First-principles data

dichromium carbide (R-3m), P_C defect, 25% P-doped
functional: AM05
DOS near EF (about ±0.4 eV): 0.826 states/eV per atom

2H-NbSe2 (P63/mmc), Cu substituting for Nb, 1 in 8
functional: rVV10
remark: doubtful: the cells may differ in a second way, such as a distortion that only some of them made, so their differences needn't come from the stated change
DOS near EF (about ±0.4 eV): 0.627 states/eV per atom

Pt2In3 (P-3m1), Hf_In defect (11-fold site), 5.56% Hf-doped
functional: PBEsol
DOS near EF (about ±0.4 eV): 0.266 states/eV per atom

Mn2Co3PtNi2 (Cmmm)
functional: AM05+SOC
DOS near EF (about ±0.4 eV): 1.516 states/eV per atom
maximum local spin moment: 3.036 μB
max. abs. orbital moment on a single atom: 0.082 μB

ScIr6Si4 (P-6m2), Va_Ir^{0} defect (11-fold site), cell size N_atoms = 33
functional: PBEsol
DOS near EF (about ±0.4 eV): 0.347 states/eV per atom

Hf6Zr2N (Fm-3m), Va_Hf^{0} defect, cell size N_atoms = 36
functional: r²SCAN
DOS near EF (about ±0.4 eV): 0.985 states/eV per atom

Sr2Au3Zn4Al (P-4m2), Au_i^{0} defect, cell size N_atoms = 30
functional: PBEsol
remark: doubtful: it relaxed to a cell whose proportions differ from the given one's by over 8%
DOS near EF (about ±0.4 eV): 0.433 states/eV per atom

Pd6Sn2P (P31m)
functional: PBEsol
DOS near EF (about ±0.4 eV): 0.264 states/eV per atom

silver bismuth telluride (R-3m), Sb_Te defect, site fraction 1/14
functional: PBEsol
DOS near EF (about ±0.4 eV): 0.300 states/eV per atom

Ti3VC3 (Cmcm), Va_Ti^{0} defect (site 2 of 2), cell size N_atoms = 28
functional: r²SCAN+D3(BJ)
remark: doubtful: the average over energy may be far from the value at the Fermi level itself, and can even change the other way
DOS near EF (about ±0.4 eV): 0.490 states/eV per atom

Ta2VFe3 (R-3m), Mn_V defect, site fraction 1/4
functional: r²SCAN
remark: doubtful
DOS near EF (about ±0.4 eV): 0.821 states/eV per atom
degree of spin polarisation around EF: 20.54 %
net spin magnetic moment per cell: 24.71 μB
maximum local spin moment: 2.584 μB

LaYAgZn (F-43m), Au_Ag defect, site fraction 1/8
functional: HISS
DOS near EF (about ±0.4 eV): 0.661 states/eV per atom

ScHf6N8 (Fm-3m)
functional: HSE12s
DOS near EF (about ±0.4 eV): 0.132 states/eV per atom

TaNb2WS8 (Pmm2), Cl_S defect (next to 1 Nb and 2 Ta), site fraction 1/16
functional: HSE06+D3(BJ)
DOS near EF (about ±0.4 eV): 0.296 states/eV per atom

Sc3Zr3MnAs2 (P31m), Na substituting for Zr, 1 in 9
functional: BEEF-vdW
DOS near EF (about ±0.4 eV): 0.986 states/eV per atom

LaSn2Sb (P4/mmm), Ge_Sb defect, site fraction 1/8
functional: HSE06
DOS near EF (about ±0.4 eV): 0.516 states/eV per atom

ZrIrRhIn (I-4m2), Rh_Zr^{0} defect, cell size N_atoms = 32
functional: PBEsol
DOS near EF (about ±0.4 eV): 0.365 states/eV per atom

δ′-dititanium nitride (I4_1/amd), Ta_Ti defect, site fraction 1/20
functional: HSE06
DOS near EF (about ±0.4 eV): 0.329 states/eV per atom

Mo3Pd13 (Amm2), Va_Mo^{0} defect (next to 1 Mo and 11 Pd), cell size N_atoms = 32
functional: HISS
DOS near EF (about ±0.4 eV): 0.539 states/eV per atom

CoSeS (P213), P substituting for S, 1 in 8
functional: GAM
DOS near EF (about ±0.4 eV): 0.731 states/eV per atom

KRbLiHgF6 (F-43m)
functional: rev-vdW-DF2
DOS near EF (about ±0.4 eV): 0.455 states/eV per atom

HfCoAl (P31m), neutral Hf-on-Al antisite, 27-atom cell
functional: HSE06
DOS near EF (about ±0.4 eV): 0.472 states/eV per atom

alpha-tin
functional: AM05
DOS near EF (about ±0.4 eV): 0.080 states/eV per atom

YbZn11 (I4_1/amd), Au_Zn defect (site 1 of 3), site fraction 1/22
functional: PBEsol
remark: doubtful: the average over energy may be far from the value at the Fermi level itself, and can even change the other way
DOS near EF (about ±0.4 eV): 1.123 states/eV per atom